When LaZnGe (lanthanum zinc germanide) [P6̄m2, #187] is calculated with r2SCAN, the ε_2 at 3 eV excluding the intraband (Drude) term is 15 and the ε_2 at 5 eV excluding the intraband (Drude) term is 9.6.